formula  space group  system  method  remark  result
SrB2F8  No. 12  silicon substituting for boron, on 1 of 8 sublattice sites  DD-r²SCANH  doubtful  calculated largest energy gap near the Fermi level 6.696 eV
TaRu3  -  film with its surfaces parallel to the (0001) planes, approximately 9 Å thick, with Rh on the outermost Ru sites  HSE06  -  calculated band gap 0.00 eV
D019 MoCo3  -  zirconium substituting for cobalt, on 1 of 18 sublattice sites  PBEsol  doubtful  net magnetic moment of the simulation cell (spin only) 1.011 μB
Au3Cu(11-20) surface  No. 166  7.1 Å slab  PBEsol  -  DOS within ~0.2 eV of EF 0.291 states/eV per atom
ordered ZrPtSe3.5Te0.5  No. 156  tantalum substituting for zirconium (site 1 of 2), on 1 of 6 sublattice sites  r²SCAN+D3(BJ)  -  ΔE_sub 2.40 eV
Ga8AlInAs2P8  C2  -  PBEsol  -  ΔE_mix vs. Imm2 Ga4AlAsP4 and Imm2 Ga4InAsP4 -0.726 meV/atom; directionally averaged hole effective mass (harmonic mean) 0.197 m_e
NbVO5(100) surface  No. 129  10.2 Å slab  HSE06  -  mean NN distance 1.708 angstrom; slab thickness between the outermost nuclei 9.280 angstrom; shortest interatomic distance 1.566 angstrom
BaMgCu  No. 189  -  PBEsol  -  formation energy per atom -0.01 eV/atom